Ti3Co2RuSi3 [Amm2] by r2SCAN (remark: doubtful: the cell and its end members may not have kept one structure) → ΔE_mix vs. P-62m TiCoSi and P-62m TiRuSi 7.209 meV per atom